First-principles data

1. FeCo$_3$Ru$_4$Ni$_6$ [Pm]: r2SCAN+rVV10 V/N 11.7 Å³/atom
2. SrMnSi [P4/nmm]: SevenNet-0 (machine-learned potential) lowest optical phonon frequency at Γ (imaginary shown as negative) 70.05 cm-1